1. scandium cadmium oxide Sc$_3$CdO (Pm$\bar{3}$m), (111) slab: DFT-r2SCAN E$_{surf}$ 1.48 J m⁻²
2. strontium aluminum silicide SrAl$_2$Si$_2$ (I4/mmm), (001) slab: DFT-r2SCAN E$_{surf}$ 0.56 J m⁻²
3. half-Heusler YNiSb, (110) slab, without spin polarization: DFT-r2SCAN E$_{surf}$ 1.36 J m⁻²
4. K2Hf3Se6 (C2/m), (001) surface, another cut: DFT-PBE E$_{surf}$ 0.42 J m⁻²
5. Th$_3$Sn$_2$ intermetallic (P4/mbm), (201) slab: DFT-PBE E$_{surf}$ 1.09 J m⁻²
6. V$_2$ReTc intermetallic (Fm$\bar{3}$m), (111) slab: r²SCAN+rVV10 E$_{surf}$ 3.92 J m⁻²
7. Hf2IrPt5 (P-62m), (21-30) surface: DFT-r2SCAN E$_{surf}$ 2.29 J m⁻²
8. LiGaSi$_2$N$_4$ (Pm), (201) slab: DFT-r2SCAN E$_{surf}$ 1.86 J m⁻²
9. magnesium indium fluoride MgInF$_3$ (Pm$\bar{3}$m), (100) slab: r²SCAN+rVV10 E$_{surf}$ 0.50 J m⁻²
10. fluorite-type PtAl$_2$, (331) slab: DFT-r2SCAN E$_{surf}$ 1.49 J m⁻²
11. LaMg2Ge2 (P4/mmm), (110) surface: DFT-r2SCAN E$_{surf}$ 1.00 J m⁻²
12. Ba$_2$RhIr$_3$ intermetallic (R$\bar{3}$m), (10$\bar{1}$1) slab, different surface termination: DFT-r2SCAN E$_{surf}$ 0.91 J m⁻²
13. LiPt2Al (Fm-3m), (111) surface: DFT-r2SCAN E$_{surf}$ 1.51 J m⁻²
14. praseodymium iron cobalt silicide Pr$_2$FeCoSi$_6$ (P4mm), (112) slab, without spin polarization: DFT-r2SCAN E$_{surf}$ 1.38 J m⁻²
15. Cs$_2$KPd$_2$ intermetallic (R$\bar{3}$), (10$\bar{1}$1) slab, different surface termination: DFT-r2SCAN (remark: may be polar) E$_{surf}$ 0.20 J m⁻²
16. BaAg$_2$Al$_2$ intermetallic (I4/mmm), (103) slab: DFT-PBE E$_{surf}$ 0.66 J m⁻²
17. lanthanum nickel nitride La$_4$NiN (Cmcm), (010) slab, without spin polarization: DFT-r2SCAN E$_{surf}$ 0.58 J m⁻²
18. ThCr2Si2-type BaPd$_2$As$_2$ (I4/mmm), (101) slab: DFT-r2SCAN E$_{surf}$ 0.62 J m⁻²
19. tantalum arsenide TaAs (I4$_1$md), (103) slab: r²SCAN+rVV10 E$_{surf}$ 2.34 J m⁻²
20. RbPd$_5$ intermetallic (P6/mmm), (10$\bar{1}$0) slab, different surface termination: DFT-PBE E$_{surf}$ 0.81 J m⁻²
21. Sc3TiAs4 (Pm-3m), (100) surface: r²SCAN+rVV10 E$_{surf}$ 0.86 J m⁻²
22. Th$_{10}$Sn$_7$ intermetallic (P$\bar{3}$1m), (0001) slab: DFT-PBE E$_{surf}$ 1.04 J m⁻²
23. LaIr (P4/mmm), (101) surface: r²SCAN+rVV10 E$_{surf}$ 1.13 J m⁻²
24. cesium copper selenide CsCu$_2$Se$_2$ (I4/mmm), (103) slab: DFT-PBE E$_{surf}$ 0.16 J m⁻²